{"compound": "YAg3Sc2Te6", "space_group": "C2/m", "method": "r²SCAN+rVV10", "K/μ": 3.10, "vl [km/s]": 3.56, "S-wave velocity VS [km/s]": 1.69, "average speed of sound [km/s]": 1.90, "ΘD [K]": 188, "glass limit of κ_lat [W/(m·K)]": 0.43}
{"compound": "NaTlAgCl3", "space_group": "P21/m", "method": "r²SCAN+rVV10", "atomic volume [Å3/atom]": 25.6}